DFT results

## clean m-HfO2(001), surface Hf atom (bonded to 6 O, and to Cl of the adsorbate; 1.0 Å below the adsorbate-free surface's top heavy atom) beside reacted MoO2Cl2 (split into ClMoO2 (on Hf and O) and Cl (on Hf)), adsorbed at a surface density of 0.95 × 10¹⁴ per cm²
r2SCAN ΔSCF on r2SCAN+rVV10 geometries results
remark: its lab check passed, but had no case like this; the surface is metastable, as it has a lower form; its calibration, in a metal, may not carry over; other products may be lower; less sure for a transition metal in a compound
hafnium 4f7/2 ionisation energy referred to the adsorbate-free surface's vacuum level after calibration against a single measured line: 22.01 eV

## α-cristobalite SiO2(101) surface with 4.9 single silanol groups per nm², Hf atom (in C9H17HfN2; bonded to 2 N and 5 C, and to O of the surface) of the adsorbed product of the step O-H* + HfCp(NMe2)3 → O-Hf(C5H5)(NMe2)2* + HNMe2, adsorbed at a surface density of 0.61 × 10¹⁴ per cm²
r2SCAN ΔSCF on r2SCAN+rVV10 geometries results
remark: its lab check passed, but had no case like this; its calibration, in a metal, may not carry over; the product may have lower forms; less sure for a transition metal in a compound
hafnium 4f7/2 ionisation energy referred to the adsorbate-free surface's vacuum level after calibration against a single measured line: 21.33 eV